DFT results

SnS2 (R-3m)
functional: r2SCAN+D3(BJ)
volume: 23.0 Å³/atom